Task: estimate the PBE+rVV10L result for Hf₂ZrCN₂(001) in I4/mmm (slab thickness = 6.9 Å).
Answer: theoretical band gap 0.00 eV

Q: What does DFT (LDA) give for TiW3 in C2/m?
A: The theoretical band gap is 0.00 eV.

Q: What does DFT (r2SCAN) give for a sheet of FeCl3 (remark: not the ground state)?
A: The theoretical band gap is 1.23 eV.

Task: estimate the LAK result for CaMgTe₂(112̄0) in P3m1 (slab thickness = 4.7 Å).
Answer: theoretical band gap 2.94 eV

Task: estimate the hybrid DFT (HSE06) result for the (001) surface of Hg2As3I in C2/c (12.5 Å film).
Answer: theoretical band gap 0.00 eV

Q: What does HSE06@PBE give for HfGeO₄(100) in Cmmm (slab thickness = 13.1 Å)?
A: The theoretical band gap is 2.68 eV.

Q: What does HSE06+D3(BJ) give for ZnGeN₂(101̄0) in R3̄m (slab thickness = 5.1 Å)?
A: The theoretical band gap is 0.00 eV.
Experimentally, bulk ZnGeN2 (Pna21) has a band gap of 3.2 eV.

Q: What does hybrid DFT (HSE06) give for a sheet of SnGeBi4S8 in C2/m (2 layers)?
A: The theoretical band gap is 1.13 eV.

Task: estimate the DFT (PBE) result for In₂Sb₂SeTe₅ in Cm.
Answer: theoretical band gap 0.30 eV

Task: estimate the hybrid DFT (HSE06) result for Sc₂GaBAl₄N₈ in I4̄m2.
Answer: theoretical band gap 3.90 eV

Task: estimate the DFT (r2SCAN) result for the (100) surface of Al2SeS in Pmn21 (9.4 Å film).
Answer: theoretical band gap 1.31 eV

Q: What does DFT (r2SCAN) give for the (100) surface of TaWN2 in Imm2 (7.3 Å film)?
A: The theoretical band gap is 0.00 eV.